crystal  space group  system  method  remark  result
NbB2  P6/mmm  Sb migration by the vacancy mechanism, on Nb's site, paired with a vacancy of Nb  RPBE on r²SCAN geometries  not checked against measurements  solute-vacancy binding energy (positive if they attract) 0.42 eV
Al(CH3)3 adsorbed on Mo(110) with an I precoverage of 5.3 nm⁻²  -  surface cell area 1.12 nm²  RPBE//rev-vdW-DF2  the same calculation in rev-vdW-DF2 missed its lab check on clean surfaces; an adsorbed state may be short-lived; it binds differently on the clean surface  change in adsorption energy from the clean surface (positive if weaker) 0.74 eV
the reaction SiHCl3* → SiHCl2* + Cl* on Si-terminated tetragonal WSi2(112) precovered with 8.0 Cl per nm²  -  1.24 nm² cell  RPBE//rev-vdW-DF2  the surface itself rearranges; the layer rearranges into a lower form than its reference; the layer has a lower arrangement that the search missed; counts from the reactant's rearranged layer; the top may be too high, as its layer is in a higher form than the reactant's; may include a further rebuilding of the surface; the reactant is unbound in this method, so this means little  activation barrier from the adsorbed reactant 4.83 eV
gaseous Mo(PH2)Cl3  -  -  PBE0-D3(BJ)//ωB97X-D3(BJ)  the singlet is spin-contaminated, so the true gap may be twice this  energy of the singlet relative to the triplet 34.9 kJ/mol
bilayer of GaSe-type GaInS2 (S-Ga-In-S from the bottom) on SnSe2 in AbC AbbA stacking  -  anion positions in capital letters, lowest plane first, strained to remove the lattice mismatch  HSE06-D3(BJ) on r²SCAN+rVV10 geometries  not checked against measurements  electrostatic potential step (vacuum above minus below) -350.4 mV
the reaction HCHO* → CH2* + O* on Ru(0001) precovered with 1.9 (Cp) per nm²  -  1.59 nm² cell  optB88-vdW//rev-vdW-DF2  the same calculation in rev-vdW-DF2 missed its lab check on clean surfaces' barriers; the clean surface's cell may differ in width  energy of the transition state less that on the clean surface, both relative to the gas 0.04 eV
amorphous In-Zn oxide (In:Zn = 1:2)  -  Zn atom (bonded to 4 O at 1.89 to 2.03 Å) (the lower in coupling of 2 such), defect-free, quenched sample 7  r2SCAN  such values missed their lab check; a learned potential made the glass  quadrupole coupling C_Q of ⁶⁷Zn -17.5 MHz; field-gradient asymmetry η 0.48
InAlP2  P-4m2  Ru on In's site  r2SCAN  -  distance from the Ru atom to its nearest neighbour, P (charge +1) 2.30 Å; displacement of the Ru atom from the lattice site (charge +1) 0.02 Å; distance from the Ru atom to its nearest neighbour, P (charge 0) 2.31 Å; displacement of the Ru atom from the lattice site (charge 0) 0.01 Å
clean (0001) surface of cobalt  -  C atom (bonded to 2 H, N and C) of intact adsorbed BuNH2, at a coverage of 1.19/nm²  r²SCAN ΔSCF on r²SCAN+rVV10 geometries  its lab check passed, but had no case like this; the hole is probably overscreened in this small cell  core-level C 1s binding energy (from the Fermi level, calibrated to one measured line) 285.92 eV
free-standing rutile (P42/mnm) TiO2(110) slab with 6 cation layers  -  2×1 cell with bare faces: 1 Y substituted for Ti, 1 H_i, 38 Å² cell, dopant layer = 2nd cation layer from the surface  one-shot HSE06 on r²SCAN+rVV10 orbitals and geometries  not checked against measurements  solution energy (taking up bixbyite Y2O3 and H2O and giving off rutile TiO2) 0.642 eV per Y
adsorbed CN on Al/Cu-terminated η2-CuAl(001), axes b < c < a  -  surface cell area 1.23 nm²  RPBE//rev-vdW-DF2  not checked against measurements  mean formation energy per adsorbate (0.8 per nm², against CH4(g), NH3(g) and H2(g)) 2.33 eV; mean formation energy per adsorbate (4.1 per nm², against CH4(g), NH3(g) and H2(g)) 2.49 eV
Ga-Zn-O in the amorphous phase (Ga:Zn at. ratio 2:1)  -  O atom (bonded to 3 Ga; 2.93 Å from the defect) at interstitial H (charge +1; as a hydroxyl; nearest metals Ga at 2.3 Å, Ga at 2.6 Å, Ga at 2.7 Å, Ga at 3.1 Å and Ga at 3.3 Å)  HSE06 on r²SCAN geometries  such values missed their lab check; a learned potential made the glass; includes a lasting rearrangement of the glass  quadrupole coupling C_Q of ¹⁷O 5.83 MHz